First-principles data

Calculations on the band of the O-H stretch of hydrogen-bonded OH bonded to two Al (2 modes per cell) at the reacting site before the step O-H* + RuCp2 → O-Ru(C5H5)* + CpH on hydroxyl-covered (0001) face of alpha-Al2O3 with 15.3 bridged OH groups/nm² (1.4 nm² surface cell) with PBEsol yield an average length of the stretching bonds of 0.989 Å.
Calculations on a Zn atom (bonded to 4 O; 3.16 Å from the defect) at two interstitial H from a split H2 (charge 0; as one H on metal and a hydroxyl; the metals nearest to either H are Zn at 1.6 Å, Zn at 2.4 Å, Zn at 2.4 Å, Zn at 2.5 Å and In at 2.6 Å) in In-Zn-O in the amorphous phase (In:Zn at. ratio 1:2) with HSE06 on r2SCAN geometries (remark: such values missed their lab check; a learned potential made the glass) yield a zinc-67 quadrupolar coupling C_Q of -18.0 MHz.
With ωB97M-V/SMD//B3LYP-D4, we obtain for the aqueous cleavage of the Si-Si bond of SiHF-Si on an edge of a ten-atom cage cut from silicon and capped with H, as on a (100) face (a cluster model of silicon) by F⁻ with NH4⁺ (3 further explicit waters, etchant at 1 mol/L, its parts already together, associative path) (remark: this method missed its lab check) an electronic energy of the post-reactive complex measured from the reactants at infinite separation of -144.4 kJ/mol.
Calculations on one Ne atom in amorphous phase of GeSe2 (at one cell's bottleneck, in a ring of 11 Ge and 11 Se atoms, centred 2.49 Å from the nearest atom of the undisturbed glass, closest contact Ne to Se 2.75 Å) with r2SCAN on r2SCAN+rVV10 geometries (remark: not checked against measurements; a learned potential made the glass; the top is approximate, as no saddle converged) yield an overall permeation barrier along the optimal minimum-energy path (MEP) through the glass, referenced to the isolated gas species of 0.34 eV and an Ea for diffusion (highest transition state on the easiest route through the glass vs. the most stable site) of 0.39 eV.